Calculated properties

At the BEEF-vdW level, a neutral vacant platinum site (site 2 of 5) in VCoPt14 [P4/mmm] (32-atom cell) shows a mean density of states in a window of roughly ±0.4 eV centred on EF of 1.280 states/eV per atom, a spin polarization around the Fermi energy of -3.45 % and a largest local spin magnetic moment μ_spin of 2.055 μB.